DFT results

* Cu$_{3}$P$_{8}$S$_{6}$Cl$_{3}$ (Pnma, orthorhombic): r2SCAN shifted to the HSE06 gap refractive index at 589 nm (along a) 2.33, refractive index at 589 nm (along b) 2.65, refractive index at 589 nm (along c) 2.38
* BaSO$_{4}$ (P2$_{1}$/c, monoclinic): r2SCAN shifted to the HSE06 gap refractive index at 589 nm (along b) 1.64, refractive index at 589 nm (nearly perpendicular to the ab plane) 1.65, refractive index at 589 nm (at 6° from a) 1.67 [measured: BaSO4 (rhombic, Pnma): refractive index = 1.64 (anisotropic)]
* SrPaUS$_{6}$ (P$\bar{3}$1c, trigonal): r2SCAN+rVV10 shifted to the HSE06 gap refractive index at 589 nm (across c) 2.62, refractive index at 589 nm (along c) 2.34
* AgBeF$_{3}$ (C2/c, monoclinic): r2SCAN shifted to the HSE06 gap refractive index at 589 nm (perpendicular to the bc plane) 1.52, refractive index at 589 nm (along b) 1.54, refractive index at 589 nm (along c) 1.56